First-principles data

r²SCAN run on gamma-TeO2, +2% [001] uniaxial strain, lateral dimensions fixed finished: absorption edge at α = 10 μm⁻¹ = 3.875 eV, reflectance at 589 nm = 15.04 %, refractive index at 589 nm = 2.267, extinction coefficient κ (λ = 589 nm) = 0.000, refractive index at 193 nm = 2.163, extinction coefficient κ (λ = 193 nm) = 1.296; vs observed: unstrained TeO2 (phase not stated): refractive index 2.35 (visible)